First-principles data

* amorphous GeSe, reaction Ge-Ge + HF → Ge-F + H-Ge of one molecule with one Ge-Ge bond, at one 2.59 Å bond picked for a low transition state, with the attacked Ge bonded to 2 Se and 1 Ge, and the leaving Ge to 3 Se and 1 Ge at angles of 107°, 116° and 122° to the bond, with the molecule beside it, before it reacts: r²SCAN+rVV10 (remark: a learned potential made the glass) r(Ge_attacked···Ge_leaving) 2.62 angstrom, distance of the molecule's fluorine atom from the attacked germanium atom 2.72 angstrom, distance between the F of the molecule and the transferred H 0.97 angstrom, Ge···H distance (leaving atom to transferred atom) 4.11 angstrom